When Li and Hf co-doped wurtzite AlN (12.5% and 25% of cation sites, respectively) (no applied stress, one SQS realization with cell contents Al$_{30}$Hf$_{12}$Li$_6$N$_{48}$) is calculated with HSE06 on r²SCAN+rVV10 geometries (remark: this method missed its lab check), the calculated band gap (counting any defect levels) is 2.75 eV. We ran HSE06 on r²SCAN+rVV10 geometries on polar orthorhombic (Pca21) HfO$_2$ with Tm on 12.5% of the cation sites and compensating vacancies on 3.12% of the O sites (cell relaxed to zero stress, single Hf$_{28}$Tm$_4$O$_{62}$ SQS, lowest-energy polarization inversion path found with no imposed uniformity, 32 f.u.) (remark: 4f levels left out) and found that its calculated band gap (at the transition state) is 5.67 eV. We ran DFT-LDA on rs-ZnO doped with 4.17 cat.% Na and compensated by V_O on 2.08% of the O sites (no applied stress, one SQS realization with cell contents Zn$_{46}$Na$_2$O$_{47}$) (remark: the same calculation in HSE06 missed its lab check) and found that its calculated band gap (counting any defect levels) is 0.88 eV. When rock salt GaN with Mg on 8.33% of the cation sites and Sn on 8.33% of the cation sites (stress-free, one quasi-random Ga40Mg4Sn4N48 cell) is calculated with HSE06 on r²SCAN+rVV10 geometries (remark: this method missed its lab check), the calculated band gap (counting any defect levels) is 2.22 eV. When Zn and Ti co-doped wurtzite GaN (16.7% and 16.7% of cation sites, respectively) ((0001) film biaxially strained by +2%, one Ga$_{32}$Zn$_8$Ti$_8$N$_{48}$ SQS, P reversal in 48 f.u., lowest path found, path unconstrained) is calculated with HSE06 on r²SCAN+rVV10 geometries, the calculated band gap (at the transition state) is 2.20 eV. We ran HSE06 on r²SCAN+rVV10 geometries on polar orthorhombic (Pca21) ZrO$_2$ with Er on 6.25% of the cation sites and compensating vacancies on 1.56% of the O sites (film constrained in plane to the (111) net of the polar phase, biaxially strained by 0%, own lowest-energy orientation, alloy modeled by one Zr$_{30}$Er$_2$O$_{63}$ SQS) (remark: not checked against measurements; 4f levels left out) and found that its calculated band gap (counting any defect levels) is 4.83 eV. When tetragonal (P42/nmc) ZrO2 with Ge on 6.25% of the cation sites and Ce on 6.25% of the cation sites (stress-free, one quasi-random Zr28Ge2Ce2O64 cell) is calculated with GGA-PBEsol (remark: not checked against measurements), the calculated band gap (counting any defect levels) is 2.31 eV. We ran HSE06 on r²SCAN+rVV10 geometries on polar orthorhombic (Pca21) ZrO$_2$ with Al on 12.5% of the cation sites and compensating vacancies on 3.12% of the O sites ((111) film biaxially strained by +2%, one Zr$_{28}$Al$_4$O$_{62}$ SQS, P reversal in 32 f.u., lowest path found, path unconstrained) (remark: the polar phase is strongly distorted) and found that its calculated band gap (at the transition state) is 5.09 eV. We ran HSE06 on r²SCAN+rVV10 geometries on polar orthorhombic (Pca21) HfO$_2$ with Y on 6.25% of the cation sites and compensating vacancies on 1.56% of the O sites (biaxially strained (-2%) (001) film, single Hf$_{30}$Y$_2$O$_{63}$ SQS, coherent polarization reversal, O-crossing path through Pbcm (cation planes traversed)) and found that its calculated band gap (at the transition state) is 4.59 eV. We ran HSE06 hybrid DFT on monoclinic (P21/c) HfO2 with Gd on 12.5% of the cation sites and F on 6.25% of the anion sites (stress-free, one quasi-random Hf28Gd4O60F4 cell) (remark: not checked against measurements; 4f levels left out) and found that its calculated band gap (counting any defect levels) is 5.86 eV. We ran HSE06 on r²SCAN+rVV10 geometries on an AbC AbC-stacked parallel bilayer of CdI$_2$-structured ZnBr$_2$ on SnSe$_2$ (sites labeled bottom to top, uppercase for anions and lowercase for cations, strained to the same lattice parameter) (remark: not checked against measurements) and found that its calculated band gap is 1.44 eV. We ran DFT-LDA on (Zn, O)-codoped zb-Al$_{0.67}$Sc$_{0.33}$N (Zn on 8.33% of cation sites, O on 8.33% of anion sites) (no applied stress, one SQS realization with cell contents Al$_{28}$Sc$_{16}$Zn$_4$N$_{44}$O$_4$) (remark: the same calculation in HSE06 missed its lab check) and found that its calculated band gap (counting any defect levels) is 2.53 eV. When Pca2₁ Hf$_{0.5}$Zr$_{0.5}$O$_2$ with 12.5% Y on cation sites and 6.25% F on anion sites (stress-free, single Hf$_{14}$Zr$_{14}$Y$_4$O$_{60}$F$_4$ special quasirandom structure, collective polarization reversal through the nonpolar tetragonal intermediate) is calculated with HSE06 on r²SCAN+rVV10 geometries (remark: the tetragonal structure is distorted), the calculated band gap (at the transition state) is 5.87 eV. When TiO$_2$:B,H (rutile, 1 B_Ti + 1 H_i in 16 f.u.) (relaxed to zero stress, lowest-energy configuration sampled, SG P1) is calculated with DD-PBE0 on r²SCAN+rVV10 geometries (remark: not checked against measurements; the rutile cell can't hold a distortion that may lower it), the calculated band gap is 3.21 eV. When the P21/c monoclinic phase of ZrO$_2$ with Sn dopants occupying 6.25% of cation sites (film constrained in plane to the (001) net of the polar phase, biaxially strained by -2%, own lowest-energy orientation, alloy modeled by one Zr$_{30}$Sn$_2$O$_{64}$ SQS) is calculated with DFT-LDA (remark: not checked against measurements), the calculated band gap (counting any defect levels) is 3.54 eV. We ran r²SCAN+rVV10 on a TiO$_2$/GeO$_2$ superlattice (anatase structure, (100) orientation) (3 and 1 cation planes in turn, stress-free, space group Pmma) (remark: not checked against measurements) and found that its calculated band gap is 2.53 eV.